Computed values

GeSi8As7 (P2/m) was studied in r²SCAN, where its density equals 3.31 g/cm³, its energy above competing phases equals 24 meV/atom and its cohesive energy equals 3.92 eV/atom.
Within r2SCAN+rVV10, RbTlIn2Se4 (P4/nbm) is found to have a density of 6.03 g/cm³, an energy above competing phases of 4 meV/atom and a cohesive energy of 3.30 eV/atom.
triclinic MgW3O8 (P-1) was studied in r²SCAN, where its density equals 8.86 g/cm³, its energy above competing phases equals 51 meV/atom, its cohesive energy equals 6.36 eV/atom and its states at Fermi level equals 0.19 per eV per atom.
rhombohedral Sb2Se2S (R-3m) was studied in r2SCAN+rVV10, where its density equals 5.50 g/cm³, its energy above competing phases equals 24 meV/atom and its cohesive energy equals 3.09 eV/atom.
Within GGA-PBEsol, ZrTaC2 (R-3m) is found to have a density of 10.47 g/cm³, an energy above competing phases of -18 meV/atom and a states at Fermi level of 0.28 per eV per atom.
Within r²SCAN, tetragonal BaHf2Sn4 (I4/mmm) is found to have a density of 8.86 g/cm³, a cohesive energy of 4.25 eV/atom and a states at Fermi level of 0.698 per eV per atom.
Within r²SCAN, monoclinic CuAuSiTe3 (Cm) is found to have a density of 6.70 g/cm³, an energy above competing phases of 75 meV/atom and a cohesive energy of 3.18 eV/atom.
Mo2Te3Se (Pm) was studied in r2SCAN+rVV10, where its density equals 7.35 g/cm³, its energy above competing phases equals 17 meV/atom and its cohesive energy equals 4.10 eV/atom.
Experimentally, KMgBO3 (P213) has a density of 2.543 g/cm³ (powder, X-ray density, X-ray diffraction). cubic KMgBO3 (P2_13) was studied in r2SCAN+rVV10, where its density equals 2.60 g/cm³, its energy above competing phases equals 7 meV/atom and its cohesive energy equals 5.60 eV/atom.
Within r²SCAN, Cr2Mn6Cu3Al8Si10 (I4/mmm) is found to have a density of 5.36 g/cm³, an energy above competing phases of 12 meV/atom, a cohesive energy of 4.19 eV/atom and a states at Fermi level of 0.10 per eV per atom.
Within r2SCAN+U, orthorhombic CuPd4O5 (Cccm) is found to have a density of 7.79 g/cm³, an energy above competing phases of 2 meV/atom and a states at Fermi level of 0.07 per eV per atom.
In the lab, BaSi2 (P-3m1) shows a density of 4.26 g/cm³ (high-pressure form, EuGe2 type). trigonal BaSi2 was studied in optB86b-vdW, where its density equals 4.26 g/cm³, its energy above competing phases equals -10 meV/atom and its states at Fermi level equals 0.30 per eV per atom.